Crystal; System; Functional; Remark; Lowest-formation-energy charge state with the Fermi level at the valence band edge of amorphous ZrO2 [e]; Thermodynamically stable charge state for EF at the a-ZrO2 CBM [e]
near-interface oxygen vacancy in a-ZrO2/a-Al2O3; distance to interface 1 = 4.1 Å, in a-Al2O3, Al coordination number 3; HSE06; "one site in one model; shallow levels aren't counted; a nearby site is lower; a lower state of another sort isn't counted; includes a wider rearrangement of the stack; a lower structure may be missing"; 2; 0.00